DFT results

- HfO2 on InGaZn4O7 (both amorphous), O vacancy with added N (charge +1; 0.2 Å into the amorphous HfO2 from the interface; nearest its centre are N at 0.0 Å, O at 1.5 Å and Ga at 1.9 Å) in a stack: PBEsol on HSE06 geometries (remark: atoms' shifts narrowly missed their lab check; one small model of the interface) initial-state Hf 4f binding-energy shift caused by the defect (one atom 3.5 Å from the defect's centre) 0.35 eV, initial-state O 1s binding-energy shift caused by the defect (one atom 3.5 Å from the defect's centre) 0.17 eV